Computed values

Formula & Space group & Functional & Anisotropic Migdal–Eliashberg critical temperature Tc with spin–orbit coupling (SOC) [K] \\
\hline
HfZr2TiReOs3 & P4mm & anisotropic Eliashberg theory in PBEsol, with spin-orbit coupling & 0.6 \\